the reaction Ru(EtCp)(dmpd)* → Ru(EtCp)* + dmpd* on Ru(0001) precovered with 10.1 H per nm², 1.59 nm² cell, dmpd: 2,4-dimethylpentadienyl; RPBE//rev-vdW-DF2 (remark: the search may have missed a lower arrangement of the layer; only an estimate, as no saddle converged; the clean surface's value is doubtful; further bonds break past the saddle); TS energy shift, covered minus clean surface, gas-referenced 0.27 eV
the reaction Rh(CH3C(O)CHC(CH2)O)(acac)* → Rh(acac)* + CH3C(O)CHC(CH2)O* on Rh(111) precovered with 2.5 I per nm², 1.57 nm² cell, acac: acetylacetonate; r2SCAN+rVV10//rev-vdW-DF2 (remark: the same calculation in rev-vdW-DF2 missed its lab check on clean surfaces' barriers; DFT didn't follow the whole path; the slab's lower magnetic state isn't used; the clean surface's cell may differ in width; the clean surface's value is doubtful); TS energy shift, covered minus clean surface, gas-referenced 0.49 eV
the reaction cyclo[C(CCH)CHCHCHCHCH]* → cyclo[C(CCH)CCHCHCHCH]* + H* on Mo(110) precovered with 10.7 O per nm², 1.12 nm² cell; RPBE//rev-vdW-DF2 (remark: the layer has a lower arrangement that the search missed; the layer rearranges into a higher form than its reference, and a lower one may exist); TS energy shift, covered minus clean surface, gas-referenced 1.91 eV
SiH3Cl* dissociation to SiH3* + Cl* over Si-precovered, Si-terminated tetragonal MoSi2(112) (16.9 adatoms/nm²), 1.24 nm² cell; RPBE//rev-vdW-DF2 (remark: the layer has a lower arrangement that the search missed; the surface itself rearranges; counts from the reactant's rearranged layer; it binds differently on the clean surface); TS energy shift, covered minus clean surface, gas-referenced 0.30 eV
decomposition of RuF4* to RuF3* + F* over aluminum-terminated RuAl(100) with preadsorbed carbon (7.4 atoms/nm²), 1.07 nm² cell; rev-vdW-DF2 (remark: this method missed its lab check on clean surfaces' barriers; the layer has a lower arrangement that the search missed; the surface itself rearranges; the layer rearranges into a lower form than its reference; the search may have missed a lower arrangement of the layer; further bonds break past the saddle); TS energy shift, covered minus clean surface, gas-referenced 0.12 eV
reaction Ir(EtCp)(cod)* + O* → Ir(cyclo[C(CHCH3)CHCHCHCH])(cod)* + OH* on Ir(111) precovered with 5.0 O per nm², 1.61 nm² cell, cod: 1,5-cyclooctadiene; r2SCAN+rVV10//rev-vdW-DF2 (remark: the same calculation in rev-vdW-DF2 missed its lab check on clean surfaces' barriers; the clean surface's cell may differ in width); TS energy shift, covered minus clean surface, gas-referenced -0.07 eV
the reaction HCl* + O* → OH* + Cl* on Ni/Si-terminated NiSi(111) precovered with 10.4 O per nm², 1.16 nm² cell; optB88-vdW//rev-vdW-DF2 (remark: the same calculation in rev-vdW-DF2 missed its lab check on clean surfaces' barriers; the layer has a lower arrangement that the search missed; the surface itself rearranges; the layer rearranges into a higher form than its reference, and a lower one may exist; the search may have missed a lower arrangement of the layer; may include a further rebuilding of the surface; it binds differently on the clean surface; the top lies below the separated reactants or products); TS energy shift, covered minus clean surface, gas-referenced -0.69 eV
reaction Ni(acac)2* → Ni(acac)* + acac* on Al/Ni-terminated NiAl(110) precovered with 2.4 CH3 per nm², 1.64 nm² cell, acac: acetylacetonate; r2SCAN+rVV10//rev-vdW-DF2 (remark: the same calculation in rev-vdW-DF2 missed its lab check on clean surfaces' barriers; only an estimate, as no saddle converged; the clean surface's value is doubtful; it binds differently on the clean surface); TS energy shift, covered minus clean surface, gas-referenced 0.46 eV
reaction Si2H6* → SiH3SiH2* + H* on Si-terminated CoSi2(111) precovered with 3.6 CO per nm², 1.12 nm² cell; rev-vdW-DF2 (remark: this method missed its lab check on clean surfaces' barriers; the clean surface's value is doubtful; it binds differently on the clean surface); TS energy shift, covered minus clean surface, gas-referenced 0.70 eV
reaction CH* → C* + H* on Al/Sc-terminated Al3Sc(111) precovered with 14.6 N per nm², 1.16 nm² cell; optB88-vdW//rev-vdW-DF2 (remark: the same calculation in rev-vdW-DF2 missed its lab check on clean surfaces' barriers; the layer has a lower arrangement that the search missed; the barrier may be too high, as the path starts above the reactants' lowest state; the surface itself rearranges; counts from the reactant's rearranged layer; may include a further rebuilding of the surface); TS energy shift, covered minus clean surface, gas-referenced -0.20 eV
reaction SiH4* + Cl* → SiH3* + HCl* on Co/Si-terminated CoSi(100) precovered with 8.5 Cl per nm², 1.17 nm² cell; RPBE//rev-vdW-DF2 (remark: the barrier may be too high, as the path starts above the reactants' lowest state; the surface itself rearranges; the layer rearranges into a higher form than its reference, and a lower one may exist; it binds differently on the clean surface); TS energy shift, covered minus clean surface, gas-referenced 4.55 eV